the product complex of the gas-phase reaction CH3CH2SH + Si(OCH3)(OSiH3)3 → Si(OH)(OSiH3)3 + CH3CH2SCH3, singlet; second reactant: a molecular model of a methoxy group; surface modeled: silica by ωB97X-D3(BJ) => r(C–S) for the bond made in the reaction 1.80 Å, carbon-sulfur bond order from Mayer analysis for the bond that the reaction forms 1.02